{"formula": "PtNiSi2", "sg": "Pmn21", "case": "-1.6% biaxial strain in the (100) plane", "xc": "GGA-PBE", "DOS near EF (about ±0.2 eV) [states/eV per atom]": 0.268, "strain energy per atom [meV atom⁻¹]": 4.827, "mean in-plane stress (negative in compression) [GPa]": -3.661}